Calculated properties

Calculations on SiBr3Cl* → SiBr2Cl* + Br* on the Si-terminated tetragonal MoSi2(112) surface with optB88-vdW//rev-vdW-DF2 (remark: the same calculation in rev-vdW-DF2 missed its lab check) yield a forward barrier Ea,fwd, referenced to the adsorbed reactant of 0.40 eV and an energy of the activated complex relative to the reactant in the gas phase of -0.24 eV.
Calculations on Ir_Si in β-Si3N4 in P63/m (N↑ − N↓ equivalent to 1 μB at q = -2 and 0 μB at q = -3, higher-lying local minimum at q = -2) with DD-r2SCAN (remark: the spin is unsure; a lower electronic state was found; such values missed their lab check) yield a Franck–Condon shift dFC in charge state -2, from the geometry of charge state -3 of 1.56 eV and a Franck–Condon shift dFC in charge state -3, from the geometry of charge state -2 of 1.02 eV.
Calculations on an F atom (bonded to Mo, and to Hf of the surface; one of 3 alike) of intact adsorbed MoF6 on HfO2(-111) (monoclinic, clean surface) (adsorbed at a surface density of 0.76 × 10¹⁴ per cm²) with r2SCAN ΔSCF on r2SCAN+rVV10 geometries (remark: not checked against measurements; at best metastable, as a reacted form is lower) yield a F 1s binding energy minus that of F bonded to Mo in gaseous MoF6 of -2.31 eV, an initial-state part of BE(F 1s) − BE(1s of Mo-bonded F in MoF6 gas) of -1.13 eV and a F 1s BE shift due to final-state effects, referenced to F bound to Mo in MoF6 vapor of -1.18 eV.
Calculations on substitutional N on the O site in amorphous Ga-Zn-O (Ga:Zn = 1:2) (O site, d(O–Zn) = 1.95, 1.97, 2.00, 2.02 Å in the pristine structure) with HSE06 (relaxed in HSE06) (remark: a learned potential made the glass; not checked against measurements, and a related check on crystals missed; one site in one model) yield an E_CBM - E(+/0) of 1.35 eV, an E_CBM - E(0/-) of 0.70 eV, an E(+/-) - E_VBM of 1.76 eV, an E(+/0) - E_VBM of 1.43 eV and an E(0/-) - E_VBM of 2.09 eV.
Calculations on the reaction Al(iPr-amd)(CH3)2* → Al(CH3)2* + iPr-amd* on Al-terminated θ-CuAl2(001) (iPr-amd: N,N'-diisopropylacetamidinate) with r2SCAN+rVV10//rev-vdW-DF2 (remark: the same calculation in rev-vdW-DF2 missed its lab check) yield a forward barrier Ea,fwd, referenced to the adsorbed reactant of 0.50 eV and an energy of the activated complex relative to the reactant in the gas phase of -0.64 eV.
Calculations on the reaction BCl3(g) → BCl2* + Cl* (dissociative adsorption) at the two atoms of one dimer (bare Si and bare Si) on (001)-oriented Si with an otherwise Cl-saturated 2×1 surface reconstruction (simulation cell of area 2.36 nm²) with transition-state theory on RPBE//r2SCAN+rVV10 (remark: r2SCAN+rVV10 missed its lab check on barriers; a barrierless path may exist) yield a decadic logarithm of the rate of passage over the barrier (s⁻¹ per empty site) starting from gas at 1 Torr and 400 °C of -3.7, a decadic logarithm of the rate of passage over the barrier (s⁻¹ per empty site) starting from gas at 1 Torr and 600 °C of -2.4, a decadic logarithm of the rate of passage over the barrier (s⁻¹ per empty site) starting from gas at 1 Torr and 800 °C of -1.5 and a decadic logarithm of the rate of passage over the barrier (s⁻¹ per empty site) starting from gas at 1 Torr and 1000 °C of -0.8.
With a collision-limit estimate on r2SCAN-D4//PBE0-D3(BJ), we obtain for the gas-phase reaction Mo(MeCp)(CO)2(NO) → Mo(MeCp)(CO)(NO) + CO (remark: not checked against measurements) a log₁₀ of the upper-bound high-pressure-limit rate coefficient in s⁻¹ at 200 °C of -8.1, a log₁₀ of the upper-bound high-pressure-limit rate coefficient in s⁻¹ at 300 °C of -3.6 and a log₁₀ of the upper-bound high-pressure-limit rate coefficient in s⁻¹ at 400 °C of -0.4.
With HSE06, we obtain for interstitial H near the interface of HfO2 on In-terminated InP(001) (1.5 Å into the InP from interface 2, the lower cation-terminated (001) face of InP against HfO2, bonded to 1 P at charge +1, bonded to 1 P at charge -1) (remark: one site in one model; a charge may be bound only by the small cell; this method missed its lab check) a U_eff (q = 0) of -0.27 eV.
Calculations on a solute Si atom at the [001] symmetric tilt CSL boundary Σ17(410) in fcc Cu (one solute per 0.79 nm² of GB, occupying the Cu site that is most compressed) with r2SCAN (remark: this method missed its lab check) yield an E_seg vs. substitutional solute in bulk Cu (E_seg < 0: segregation favored) of -0.32 eV.
With a collision-limit estimate on CCSD(T)//PBE0-D3(BJ), we obtain for the gas-phase reaction NbO(NMe2)3 → NbO(NMe2)2 + NMe2 (remark: not checked against measurements) a log₁₀ of the upper-bound high-pressure-limit rate coefficient in s⁻¹ at 200 °C of -18.8, a log₁₀ of the upper-bound high-pressure-limit rate coefficient in s⁻¹ at 300 °C of -12.0 and a log₁₀ of the upper-bound high-pressure-limit rate coefficient in s⁻¹ at 400 °C of -7.3.
With LAK on r2SCAN geometries, we obtain for an O atom (bonded to 4 In; 3.80 Å from the defect) at interstitial H (charge +1; as a hydroxyl; nearest metals In at 2.7 Å, In at 2.8 Å, In at 2.8 Å, In at 3.0 Å and In at 3.0 Å) in a-In-Ga-O (cation ratio In:Ga = 3:1) (remark: such values missed their lab check; a learned potential made the glass; includes a lasting rearrangement of the glass) an oxygen-17 quadrupolar coupling C_Q of -2.71 MHz.
With rev-vdW-DF2//r2SCAN+rVV10, we obtain for the reaction O-H* + Hf(NMe2)4 → O-Hf(NMe2)3* + HNMe2 (Hf(NMe2)4 = tetrakis(dimethylamido)hafnium) at a full inhibitor layer of ethanol (bound by EtOH + OH* → C2H5O* + H2O; 4.5 per nm²), less one molecule per cell, on hydroxylated (-111) surface of monoclinic ZrO2, with 4.5 bridging OH groups per nm² (supercell area of 1.33 nm²) (remark: not checked against measurements) an apparent activation energy relative to the separated reactants of -0.63 eV, an activation energy from the adsorbed state of 0.11 eV, a ΔETS = ETS(with inhibitor) − ETS(without inhibitor), best site on each surface of 1.25 eV, an E(adsorbed products) − E(separated reactants) of -1.64 eV and a reaction energy from the separated reactants to the separated products of -1.05 eV.
With r2SCAN, we obtain for Si3Ge (P-4m2) with As on 6.25% of the Ge sites (7.5×10²⁰ cm⁻³) (ordered alloy, periodic array of neutral dopants, at the undoped r2SCAN lattice, no spin-orbit coupling) (remark: the same calculation in HSE06 missed its lab check) a theoretical doping-induced change in the separation of the host-like conduction and valence band edges of -0.051 eV.
Calculations on HfI4 adsorbed on a full inhibitor layer of butylphosphonic acid (bound by BuPO3H2 → PC4H10O3* + ½ H2; 5.7 per nm²) on bare Ru(0001) (1.57 nm² cell) with rev-vdW-DF2//r2SCAN+rVV10 (remark: not checked against measurements; the reference layer relaxed to a lower form) yield an adsorption energy for molecular (undissociated) adsorption, negative if favorable of -0.50 eV.
Calculations on monoclinic (P21/c) ZrO2 with Bi on 6.25% of the cation sites and compensating vacancies on 1.56% of the O sites (stress-free, one quasi-random Zr30Bi2O63 cell) with HSE06 (remark: not checked against measurements) yield an average high-frequency dielectric constant ε∞ of 4.60.
With HSE06 on r2SCAN geometries, we obtain for an O atom (bonded to 1 In, 1 Ga and 2 Zn; 3.17 Å from the defect) at an O vacancy holding one H (charge +1; as H on metal; the missing O was bonded to 1 In, 1 Ga and 2 Zn; nearest metals Ga at 1.9 Å, Zn at 2.0 Å, In at 2.1 Å, Zn at 2.6 Å and Ga at 3.5 Å) in amorphous InGaZnO4 (cooled at 270 K/ps) (remark: such values missed their lab check; a learned potential made the glass) an oxygen-17 quadrupolar coupling C_Q of 2.82 MHz.
Calculations on wurtzite GaN co-doped with Mg (6.25% of cation sites) and W (2.08% of cation sites) (σ = 0, monodomain, single SQS configuration, Ga44Mg3WN48) with LDA (remark: the same calculation in r2SCAN+rVV10 missed its lab check) yield a piezoelectric strain coefficient d33 of 3.4 pm/V, a piezoelectric strain coefficient d31 of -1.7 pm/V, a piezoelectric strain coefficient d15 of -3.4 pm/V and a clamped-film piezoelectric coefficient d33,f along c of 2.48 pm/V.
With r2SCAN+rVV10, we obtain for La-doped wurtzite Al0.67Sc0.33N with La on 8.33% of cation sites (zero stress, one Al28Sc16La4N48 special quasirandom structure (SQS)) (remark: not checked against measurements) an a-axis lattice parameter of 3.329 angstrom and a c lattice parameter of 5.098 angstrom.
With rev-vdW-DF2, we obtain for titanium adatom layer on the silicon-terminated (111) surface of TiSi2 in the C54 structure (A = 1.36 nm²) (remark: not checked against measurements; lies above a mixture of thinner and denser layers in rev-vdW-DF2; the program warned about an electronic state) an adlayer formation energy per adsorbate at 4.4/nm², with bulk Ti as the reference state of -0.13 eV.
Calculations on the reaction of adsorbed cyclo[C(CHCH3)CHCHCHCH] with adsorbed O to adsorbed cyclo[C(CHCH2)CHCHCHCH] and OH on Mo(110) with RPBE//rev-vdW-DF2 yield a transition-state energy relative to the separately adsorbed reactants of 1.20 eV.
With rev-vdW-DF2//r2SCAN+rVV10, we obtain for the reaction 1/2 O2(g) → O(surface) on O adsorbed on clean Al(100), coverage 3.1 nm⁻² (cell area 1.27 nm²) (remark: r2SCAN+rVV10 missed its lab check; a rebuilt layer, which a real surface needn't reach) a mean ΔE_rxn from zero up to this coverage of -4.59 eV and an interval-averaged reaction energy (coverage from 0.8/nm² to the current coverage) of -4.72 eV.
Calculations on zincblende GaN with 25% La cation substitution (zero stress, one Ga36La12N48 special quasirandom structure (SQS)) with PBEsol (remark: not checked against measurements) yield an a-axis lattice parameter of 4.743 angstrom.
With HSE06 on r2SCAN geometries, we obtain for a Zn atom (bonded to 4 O; 3.18 Å from the defect) at interstitial H (charge -1; as a hydroxyl; nearest metals In at 2.5 Å, In at 2.6 Å, Zn at 2.6 Å, Zn at 2.7 Å and In at 2.9 Å) in amorphous In-Ga-Zn-O (In:Ga:Zn = 5:1:6) (remark: such values missed their lab check; a learned potential made the glass; it may ionize in a larger cell; metals trap two of the electrons, and in HSE06 such forms are almost never as stable as charge +1; includes a lasting rearrangement of the glass; the sign means little, as η is near 1) a ⁶⁷Zn quadrupole coupling constant (C_Q) of -28.5 MHz.
With rev-vdW-DF2, we obtain for the surface-bound B atom on a slab of CoSi(100) with Co and Si in the top layer (1.3 B/nm², most stable site) (remark: run without spin, though it may be magnetic) a height of B relative to the top atomic plane of the clean surface of 0.50 angstrom, a B–Si nearest-neighbour distance of 1.91 angstrom, a B–Co nearest-neighbour distance of 2.01 angstrom and a B Bader charge of -1.09 e.